Simulation summary

| Formula | Symmetry | Case | Method | Result |
|---|---|---|---|---|
| CaRhAl5 | P4/mmm | Cd substituting for Al (12-fold site), 1 in 20 | rev-vdW-DF2 | density of states within about 0.4 eV of the Fermi level 0.368 states/eV per atom |
| RuCo2NiAl4 | C2 | - | DFT-PBEsol | density of states within about 0.4 eV of the Fermi level 0.407 states/eV per atom; spin polarisation near the Fermi level -0.14 %; largest spin moment on one atom 0.108 μB |